Calculations on the gas-phase reaction RuF4 → RuF3 + F with PBE0-D3(BJ) yield a d(Ru-F) to the leaving ligand in the reactant of 1.836 Å, a sum of Wiberg-Mayer bond orders to the leaving ligand of 0.72, a relaxed force constant of the bond that breaks of 455 N/m, a Bader fragment charge of the leaving ligand before dissociation of -0.56 e and an electronic dissociation energy to frozen fragments of 365 kJ mol⁻¹.